Calculated properties

Within r2SCAN, ordered CoGe$_{0.5}$Si$_{0.5}$ (space group P2$_{1}$, no. 4) (uniaxial strain ∥ [100]: -1.5%) is found to have a cell volume per atom of 11.2 Å^3/atom.
Within PBE, ordered Ge$_{2.5}$Si$_{0.5}$N$_{4}$ (space group R$\bar{3}$m, no. 166) is found to have a calculated minimum vertical band gap of 2.185 eV.
ErNbC$_{2}$ (space group R$\bar{3}$m, no. 166) was studied in PBEsol, where its net magnetic moment μ equals 0.69 μB per atom.
LiV$_{3}$Se$_{6}$ (space group P$\bar{3}$m1, no. 164) was studied in PBE+D3(BJ), where its calculated density equals 5.928 g/cm3, its average nearest-neighbour interatomic distance equals 2.489 Å, its lattice parameter a equals 3.342 Å, its unit cell dimension c equals 18.35 Å and its ⟨d⟩ from the V site to its 6 NNs equals 2.480 Å.
Within PBEsol, Ba$_{2}$ZrTiO$_{6}$ (space group P4/mmm, no. 123) (uniaxial strain ∥ [110]: +1.5%) is found to have a calculated minimum vertical band gap of 1.954 eV.
Pb$_{2}$FeNbO$_{6}$ (space group P4/mmm, no. 123) (at the lattice parameters of Ba$_{2}$FeNbO$_{6}$) was studied in LDA, where its electronic DOS in a window of about ±0.2 eV centered on the Fermi energy equals 0.313 states/eV per atom, its near-E$_{F}$ spin polarization equals -46.07 % and its maximum local spin moment equals 3.052 Bohr magnetons. Experimentally, unstrained PbFe0.5Nb0.5O3 (alloy, rhombohedral perovskite, R3) has an ordered moment of 2.55 μB (polycrystal, for Fe, 4.2 K, neutron diffraction).
Within MACE-MPA-0 (machine-learned potential), In$_{6}$SbAs$_{5}$ (space group P3m1, no. 156) is found to have a single-crystal elastic constant C44 of 16.32 GPa, a polycrystalline Poisson's ratio ν (Hill average) of 0.328, an estimated Vickers hardness (empirical correlation) of 2.861 GPa, a longitudinal acoustic velocity (polycrystalline average) of 3.729 km/s, a transverse sound velocity v$_{t}$ of the polycrystalline aggregate of 1.885 km/s and a Debye temperature from elastic constants of 200.8 K.
CrO$_{3}$ (space group Ama2, no. 40) was studied in HSE06, where its calculated VBM–CBM gap equals 3.15 eV. Experimentally, it has a band gap of 2.0 eV.
Within PBE+D3(BJ), PtS$_{2}$ (space group P$\bar{3}$m1, no. 164) (uniaxial strain ∥ [1$\bar{1}$00]: -0.8%) is found to have a lowest zone-center optical phonon frequency (negative if imaginary) of 293.0 cm-1.
TiBiO3 (space group R-3) was studied in HSE06, where its calculated minimum vertical band gap equals 1.682 eV.
Within SCAN, Cd5S2Se2Te (space group I-4m2) (remark: doubtful: it includes the strain energy of another functional's geometry) is found to have a formation energy per atom of -0.67 eV/atom.
Cd$_{2}$Zn$_{2}$Se$_{3}$Te (space group Cm, no. 8) was studied in HSE06@PBE, where its calculated minimum vertical band gap equals 1.095 eV.